Sr4(CN2)N2 in Pnma, holes / r²SCAN with spin–orbit coupling (remark: The undoped crystal's own electrons and holes change the coefficient by 10 μV/K or more up to 10¹⁸ per cm³ at 900 K, and the second set's often at heavier doping and lower temperature too. Those values hang on the gap, and on giving electrons and holes the same relaxation time. r2SCAN usually makes a gap too narrow. HSE06 gives these bands a gap of 2.14 eV; The holes are so heavy that they may hop rather than move in bands, which the calculation assumes) / Seebeck coefficient at 300 K and a carrier concentration of 1e+18 cm⁻³: 708 uV/K / Seebeck coefficient at 300 K and a carrier concentration of 1e+19 cm⁻³: 510 uV/K / Seebeck coefficient at 300 K and a carrier concentration of 1e+20 cm⁻³: 311 uV/K / Seebeck coefficient at 300 K and a carrier concentration of 1e+21 cm⁻³: 108 uV/K